DFT results

Sr2SiAs2F2 (space group P-4m2) was studied in r²SCAN+rVV10, where its atomic volume equals 20.0 Å³ per atom.